Calculated properties

CaGaGeH [P3m1] by LAK (remark: doubtful: it includes the strain energy of another functional's geometry) -> heat of formation -0.44 eV/atom
InGaSc2O6 [Cm] by GGA-PBE -> one-third of the trace of the high-frequency dielectric tensor 4.579, long-wavelength refractive index n$_{∞}$ averaged over polarisation directions 2.140
ZrSnSe$_{4}$ [P2/m], atomically thin sheet, 2-layer by LDA -> N(E) within ~0.2 eV of E$_{F}$ 0.251 states/eV per atom
4H-gold [P6$_{3}$/mmc], (0001) surface plane, 4.8 Å thin film by MACE-MPA-0 (machine-learned potential) -> surface energy γ 0.68 J m⁻² [lab value: Au (Fm-3m): mean surface energy 1.41 J/m² (at melting point, in vacuum, zero creep)]
ZrSeTe [P3m1] by LDA -> N(E) within ~0.2 eV of E$_{F}$ 0.272 states/eV per atom, average Fermi velocity 4.249 10⁵ m/s
CuBiOTe [P4/nmm], (100) surface, 8.0 Å film by PBE+D3(BJ) -> CBM depth below vacuum 3.60 eV
ordered Si$_{0.5}$Sn$_{0.5}$ [Cm] by PET-OMat-S (machine-learned potential) -> heat of formation 0.14 eV/atom
Sr$_{2}$CuO$_{2}$I$_{2}$ [I4/mmm], atomically thin sheet, thickness 1 layer by PBE+D3(BJ) -> vacuum work function 5.93 eV
CuAu-type NiPt, (110) surface plane, 9.6 Å thin film by LDA -> net magnetic moment μ 0.56 μB per atom
trigonal magnesium antimonide, Ge replacing Sb (Ge$_{\mathrm{Sb}}$), 1-in-12 replacement by GGA-PBEsol -> theoretical occupied-unoccupied gap 0.000 eV
Hf$_{3}$GeSi$_{4}$O$_{16}$ [P1] by GGA-PBEsol -> average distance between Ge and its 4 nearest neighbours 1.747 Å
zinc-blende boron phosphide by GGA-PBEsol -> a-axis length 4.523 Å [lab value: a = 4.54 Å (zincblende, 298 K)]
TiNbGeSi$_{3}$ [C2] by GGA-PBE -> theoretical band-gap energy 0.00 eV
CuPt-ordered InGaAs2 [R3m], (11-20) surface, 6.2 Å film by GGA-PBEsol -> E$_{vac}$ − E$_{VBM}$ 4.98 eV
Pb$_{3}$GeSSe$_{2}$Te, atomically thin sheet by HSE06@PBE (remark: doubtful) -> CBM depth below vacuum 3.33 eV
cubic vanadium carbide, (001) surface plane, 8.2 Å thin film by LDA (remark: doubtful: it includes the strain energy of another functional's geometry) -> surface energy γ 1.71 J m⁻² [lab value: VC (Fm-3m): mean surface energy 1.35 J/m²]